Simulation summary

We ran DFT (PBEsol) on tetragonal BrCs3I2 (I4/mmm, no. 139) and found that its compression modulus is 11 GPa.

When cubic stannic iodide (P-43m, no. 215) is calculated with PET-OMat-S+D3(BJ) (machine-learned potential), the compression modulus is 5 GPa. In experiments on SnI4 (Pa-3), the bulk modulus is 7.9 GPa (298 K, isothermal).